1. Rh7VSe36Cl24 (P1): r²SCAN+rVV10 V/N 26 Å^3/atom
2. Sc3NbO (Pm-3m): r2SCAN V/N 17 Å^3/atom